- CuSrSeF in P4/nmm: r2SCAN+rVV10 with independent particles and HSE06's gap, where absorption reaches 1 per μm threshold energy hν for an absorption coefficient of 1 per micron 2.63 eV
- TcO₃F in P2₁/c: r2SCAN+rVV10 with independent particles and HSE06's gap, where absorption reaches 1 per μm threshold energy hν for an absorption coefficient of 1 per micron 3.94 eV
- SnCaSiS₄ in P2₁: r2SCAN+rVV10 with independent particles and HSE06's gap, where absorption reaches 1 per μm threshold energy hν for an absorption coefficient of 1 per micron 2.60 eV
- MgKP in P4/nmm: r2SCAN+rVV10 with independent particles and HSE06's gap, where absorption reaches 1 per μm (remark: by direct transitions alone, 0.09 eV above the indirect gap) threshold energy hν for an absorption coefficient of 1 per micron 2.66 eV
- kesterite-type ZnCu₂GeSe₄: an independent-particle absorption spectrum (r2SCAN, shifted to HSE06's gap) threshold energy hν for an absorption coefficient of 1 per micron 1.12 eV, ε∞ (IPA) 9.52, difference in optical absorption threshold between polarizations 0.08 eV, birefringence Δn at 1550 nm 0.017, refractive index at a wavelength of 1550 nm 3.20, calculated absorption onset relative to the band gap 0.07 eV
- GeWO₄ in Cc: r2SCAN+D4 with independent particles and r2SCAN+D4's gap, where absorption reaches 1 per μm (remark: by direct transitions alone, 0.77 eV above the indirect gap) threshold energy hν for an absorption coefficient of 1 per micron 1.99 eV
- Bi₃O₂SCl₃ in P4mm, gap: HSE06, wavelength: 589, thickness: 500: r2SCAN+rVV10 with independent particles and HSE06's gap, where absorption reaches 1 per μm threshold energy hν for an absorption coefficient of 1 per micron 1.52 eV
- KCaTaS4 in Pnma: r2SCAN+rVV10 with independent particles and HSE06's gap, where absorption reaches 1 per μm threshold energy hν for an absorption coefficient of 1 per micron 3.54 eV
- orthorhombic Cu₂BaS₂: r2SCAN+rVV10 with independent particles and HSE06's gap, where absorption reaches 1 per μm threshold energy hν for an absorption coefficient of 1 per micron 2.19 eV
- GaTeCl in Pnnm: an independent-particle absorption spectrum (r2SCAN+D4, shifted to HSE06's gap) (remark: by direct transitions alone, 0.13 eV above the indirect gap) threshold energy hν for an absorption coefficient of 1 per micron 3.18 eV
- CdCuRbI₆ in P2: r2SCAN+rVV10 with independent particles and HSE06's gap, where absorption reaches 1 per μm (remark: by direct transitions alone, 0.05 eV above the indirect gap) threshold energy hν for an absorption coefficient of 1 per micron 1.78 eV
- MgNaN in P4/nmm: r2SCAN with independent particles and rev-vdW-DF2's gap, where absorption reaches 1 per μm (remark: by direct transitions alone, 0.09 eV above the indirect gap) threshold energy hν for an absorption coefficient of 1 per micron 0.91 eV